* InGaZnO₄ (amorphous, low density, 5.24 g/cm³), Zn atom (bonded to 5 O; 3.96 Å from the defect) at interstitial H (charge -1; as H on metal; nearest metals Ga at 1.6 Å, Ga at 2.5 Å, In at 2.7 Å, Ga at 3.2 Å and Ga at 3.8 Å): HSE06 on r2SCAN geometries (remark: such values missed their lab check; a learned potential made the glass; usually not the lowest form at this charge) quadrupole coupling C_Q of ⁶⁷Zn 16.4 MHz
* polar orthorhombic (Pca21) ZrO2 with Ca on 6.25% of the cation sites and compensating vacancies on 3.12% of the O sites, stress-free, one quasi-random Zr30Ca2O62 cell: HSE06 on r2SCAN+rVV10 geometries (remark: not checked against measurements; the polar phase is strongly distorted) calculated band gap (counting any defect levels) 5.34 eV